Simulation summary

Q: What does PET-MAD-S 1.6 (machine-learned potential) give for rhombohedral In3GaBSb5 (R3m, #160) (-2% uniaxial strain along [0001])?
A: The strain energy is 3.185 meV/atom and the longitudinal stress in uniaxial tension (+) or compression (−) is -1.691 GPa.

Task: estimate the r2SCAN+rVV10 result for W3Se2Te4 (P-6m2) (-1% biaxial strain in the (0001) plane).
Answer: εzz (z normal to the (0001) plane) 0.412 %

Q: What does HSE06@PBE give for a nanosheet of AlSe?
A: The computed smallest valence-to-conduction band gap at the same k-point is 3.409 eV.

Q: What does DFT (r2SCAN) give for hexagonal CaAuAs (P-6m2, #187) (-2.4% uniaxial strain along [1-100])?
A: The strain averaged over the two transverse directions is 0.866 %.